Simulation summary

Q: What does transition-state theory on r2SCAN+rVV10 give for (ethylcyclopentadienyl)(pyrrolyl)ruthenium adsorbed on AlN(0001) with 75% of the surface Al atoms bearing NH₂ and 25% bearing NH₃ (1.00 nm² slab cell, gas phase at 10 Pa) (remark: not checked against measurements; the polar slab has an unscreened field)?
A: The log10(θ) at adsorption-desorption equilibrium for the intact molecule, 250 °C, reactions ignored is -6.9.

Task: estimate the HSE06 on r2SCAN geometries result for a Ga atom (bonded to 4 O at 1.81 to 1.95 Å) in amorphous InGaZnO₄ with a low mass density of 5.24 g cm⁻³ (quenched sample no. 6, free of defects) (remark: such values missed their lab check; a learned potential made the glass).
Answer: nuclear quadrupole coupling constant C_Q of ⁷¹Ga 24.5 MHz

Q: What does r2SCAN give for the coherent twin boundary on (111) in GaSb [F-43m] (a rotation twin, with 10×10²⁰ free electrons per cm³)?
A: The normal displacement across the fault (positive for expansion) is -0.008 Å.

Task: estimate the r2SCAN+rVV10 result for a surface Hf atom (bonded to 6 O, and to Ru of the adsorbate; 1.9 Å below the adsorbate-free surface's top heavy atom) beside the adsorbed product of the step O-H* + RuCp2 → O-Ru(C5H5)* + CpH on hydroxylated (1̄11) surface of monoclinic HfO₂ with 2.3 terminal and 2.3 bridging OH groups per nm² (coverage 0.76 × 10¹⁴ cm⁻²) (remark: the product may have lower forms).
Answer: smallest bond length d(Hf–O) 2.00 Å, longest Hf–O bond 2.21 Å and distance from surface Hf to the bonded Ru atom of the adsorbate 2.83 Å

Q: What does HSE06 give for Ge on N's site in beta-Si3N4 [P63/m] (on the N site with 3 Si neighbours at a mean 1.73 Å, net spin 1 μB at charge 0 and 0 μB at charge -1, in a metastable form at charge -1) (remark: one charge is never the lowest (negative U); such values missed their lab check)?
A: The emission linewidth at 0 K for electron capture by the 0 charge state is 0.59 eV and the photoluminescence linewidth at 0 K for recombination of a valence-band hole with the defect in charge state -1 is 0.59 eV.

Q: What does r2SCAN+rVV10 give for a C atom (in C5H3F6O2; bonded to H, O and 2 C) of reacted hexafluoroacetylacetone (enol) (turned into C5H3F6O2 (with H from the slab, on Si)) on H/Si₀.₅Ge₀.₅(100)-(2×1) with two H per dimer, one on each atom (coverage 0.82 × 10¹⁴ cm⁻²) (remark: one random arrangement of the alloy; other products may be lower)?
A: The d_C-H is 1.10 Å, the d_C-O is 1.42 Å, the minimum C–C bond length is 1.49 Å, the maximum C–C bond length is 1.53 Å and the Δz above the uppermost heavy atom of the adsorbate-free surface is 2.1 Å.

Task: estimate the r2SCAN with HSE06 band edges result for a Ti_Al center in ordered Sc₀.₁₂₅Al₀.₈₇₅N [Cm, No. 8] (ordered alloy, Wyckoff position 2a, coordinated by 4 N at an average distance of 1.91 Å) (remark: this method missed its lab check).
Answer: highest stable charge state 1 e and lowest stable charge state -1 e

Q: What does r2SCAN ΔSCF on HSE06 geometries give for an O atom (bonded to 3 Al at 1.83 to 1.90 Å; 2.6 Å from the defect's centre; 4.1 Å into the amorphous Al2O3 from the interface) at an O vacancy (charge 0; 5.8 Å into the amorphous Al2O3 from the interface) in a stack of Al₂O₃-covered, cation-terminated In₀.₅Ga₀.₅As(001) (remark: atoms' shifts narrowly missed their lab check; one small model of the interface; the alloy is an ordered stand-in)?
A: The O 1s binding energy shift with respect to the same atom without the defect is -0.01 eV.

Task: estimate the r2SCAN+rVV10 result for B-doped rocksalt Al₀.₆₇Sc₀.₃₃N with 12.5% of the cation sites substituted (zero stress, one Al₂₆Sc₁₆B₆N₄₈ special quasirandom structure (SQS)).
Answer: V per cation 18.91 Å3

Task: estimate the r2SCAN+rVV10 result for the clean TiN(100) surface with an adsorbed Mo_3 cluster (lowest-energy isomer identified, without surface reaction) (remark: this method missed its lab check).
Answer: Eb = [n E_adatom/slab − E_cluster/slab − (n − 1) E_slab]/n 1.46 eV, adatom detachment energy (one atom, final state an isolated adatom) 2.08 eV, excess energy per atom relative to the bulk metal 2.54 eV and binding energy per atom relative to free atoms (positive = bound) 3.45 eV

Task: estimate the r2SCAN with half a core hole result for an O atom (neighbours Ga at 1.90 Å (which has 4 O), In at 2.13 Å (6 O), In at 2.13 Å (5 O), In at 2.49 Å (6 O)) in amorphous In-Ga oxide (In:Ga = 3:1) (defect-free, quenched sample 2, 1 eV broadening, energy scale calibrated to ZnO's measured peak) (remark: not checked against measurements; a learned potential made the glass).
Answer: oxygen K-edge photoabsorption cross section at peak 1 of 2 1.16 Mb and oxygen K-edge photoabsorption cross section at peak 2 of 2 1.24 Mb

Task: estimate the r2SCAN+rVV10 result for wurtzite Al₀.₇₅Sc₀.₂₅N in which Ca replaces 4.17% of the cations and O replaces 4.17% of the anions (cell and ions relaxed to zero stress, one Al₃₄Sc₁₂Ca₂N₄₆O₂ SQS cell, single ferroelectric domain).
Answer: clamped-ion piezoelectric stress constant e33 -0.48 C/m², ion-relaxation contribution to e33 2.70 C/m² and clamped-ion elastic constant C33 371 GPa

Task: estimate the r2SCAN result for Ga on Ir's site at the intrinsic stacking fault on (111) in Ir [Fm-3m] (remark: this method missed its lab check).
Answer: change in fault energy per 1% of sites, estimated for a dilute random solid solution -19.1 mJ/m²

Task: estimate the HSE06+D3(BJ)//r2SCAN+rVV10 result for a 4-atom Sn cluster on α-cristobalite SiO2(101) with 4.9 single silanols per nm² (lowest form found, unreacted with the surface) (remark: the same calculation in r2SCAN+rVV10 missed its lab check).
Answer: Eb = [n E_adatom/slab − E_cluster/slab − (n − 1) E_slab]/n 1.72 eV, binding energy per atom relative to free atoms (positive = bound) 2.52 eV and splitting energy into 2-atom + 2-atom adsorbed clusters 3.49 eV

Task: estimate the PBEsol result for a Siᵢ center in tantalum disilicide [P6₂22, No. 180] (remark: the same calculation in r2SCAN missed its lab check on diffusion in compounds).
Answer: activation energy for migration within the ab plane 0.45 eV, activation energy for diffusion in the basal plane (formation + migration), stoichiometric crystal at 300 °C 4.68 eV, basal-plane migration barrier relative to the lowest metastable state on the path 0.15 eV, activation energy for migration along [001] 0.45 eV, Q∥c (formation plus migration), stoichiometric crystal at 300 °C 4.68 eV and migration barrier along the c axis relative to the lowest metastable state on the path 0.15 eV

Task: estimate the PBEsol result for the WSi₂/TiN/WSi₂ heterostructure with C11b (110) leads and a rocksalt (111) spacer that is N-terminated and 7 atomic planes thick (films in order from the bottom, supercell of 3/7/3 surface cells, strained ≤ 1% to match, close-packed rows of each film at 19° then 19° to those of the film below) (remark: the same calculation in r2SCAN missed its lab check; an idealized interface).
Answer: adhesion work between TiN and the top WSi₂ 3.24 J/m²

Task: estimate the optB86b-vdW result for a parallel bilayer of WS2 on MoS2 midway between AbA BcB and AbA CaC stacking (stacking listed bottom to top, anions in uppercase, layers strained to a common in-plane lattice constant) (remark: not checked against measurements; sensitive to the choice of valence shells).
Answer: relative energy with respect to AbA BcB stacking 14.53 meV per unit cell and d_int (distance between the layers' facing atomic planes) 3.169 Å

Task: estimate the r2SCAN+rVV10 result for wurtzite GaN with La on 16.7% of the cation sites ((0001) film at +1% biaxial strain, one quasi-random Ga40La8N48 cell, uniform polarization reversal through the layered hexagonal structure).
Answer: transition-state cell volume normalised by the number of cation sites 25.84 Å3, (c/a)_TS 1.593 and computed VBM–CBM gap (at the transition state) 1.39 eV

Task: estimate the LAK on r2SCAN geometries result for C2/m β-Ga₂O₃ with 4.17% Si-for-Ga substitution (1.6×10²¹ dopants per cm³) (neutral dopant in a periodic supercell, site coordinated by 4 O, undoped r2SCAN lattice parameters, Cs site symmetry, without SOC) (remark: not checked against measurements).
Answer: n/ND 1

Task: estimate the rev-vdW-DF2 result for the surface reaction HCN* → CH* + N* on the Si-terminated PtSi(011) surface (axes b < a < c) (remark: not checked against measurements; the surface itself rearranges).
Answer: reaction energy for separately adsorbed reactants and products 1.55 eV

Q: What does CCSD(T)//ωB97X-D3(BJ) give for the gas-phase dissociative electron attachment e⁻ + Si2H5(NiPr2) → SiH3SiH2N(CH(CH3)2)CHCH3 + CH3⁻ (parent molecule: (diisopropylamino)disilane) (remark: not checked against measurements)?
A: The thermodynamic threshold energy at 0 K is 3.36 eV.

Task: estimate the HSE06 result for a Mnᵢ center in c-silicon (μ_tot(q = +1) = 4 μB, μ_tot(q = 0) = 3 μB) (remark: the carrier changes its orbital on the way; from an extrapolated curve; such barriers missed their lab check, and real ones can be far lower).
Answer: Eb,n (classical, CC diagram, q = +1 before capture) 0.05 eV

Task: estimate the rev-vdW-DF2 result for WOF₃ [P2₁2₁2₁, No. 19] (remark: open d shells are described poorly without a U).
Answer: mean atomic volume 12.9 Å³/atom

Task: estimate the rev-vdW-DF2 on r2SCAN+rVV10 geometries result for the reaction Ta-N + HF → Ta-F + H-N of one molecule with one Ta-N bond in amorphous Ta3N5 (at one 1.96 Å bond picked for a low transition state, with the attacked Ta bonded to 5 N, and the leaving N to 3 Ta at angles of 98° and 151° to the bond) (remark: the same calculation in r2SCAN+rVV10 missed its lab check on reaction energies; a learned potential made the glass; other bonds change too; the search is unsure in glasses with a metal; the molecule falls apart with no barrier; the attacked bond doesn't fully break).
Answer: ΔEr with respect to the isolated gas molecule and the empty glass host (exothermic if < 0) -0.75 eV